Computed values

[MS0] TlPdF3 (space group Pm-3m): V/N = 15.8 Å³/atom